Within r2SCAN meta-GGA, Au$_6$PtMg$_9$ in Pm-3m, no. 221 is found to have a net spin moment of 0.0 Bohr magnetons per atom.
Within r2SCAN meta-GGA, Au$_2$V$_4$C$_3$ in P-3m1, no. 164 is found to have a bulk modulus of 225 GPa.